Simulation summary

Crystal; Functional; Remark; Activation barrier from the adsorbed reactant [eV]; Energy of the transition state relative to the gas-phase reactant [eV]
bond cleavage in CH3NH2* yielding CH3* and NH2* on a hexagonal MoSi2(10-11) surface terminated by Si atoms; optB88-vdW//rev-vdW-DF2; the same calculation in rev-vdW-DF2 missed its lab check; 2.07; 0.81